Simulation summary

tetragonal NbGeP (space group #129) / PET-MAD-S 1.6 (machine-learned potential) / VRH shear modulus G 69.56 GPa / Young's modulus (Voigt–Reuss–Hill average) 178.5 GPa / elastic modulus C11 228.5 GPa / elastic modulus C12 103.3 GPa / elastic modulus C13 65.81 GPa / elastic modulus C33 307.6 GPa
rhombohedral LaInF6 (space group #148) / DFT-PBEsol / ε(0) 6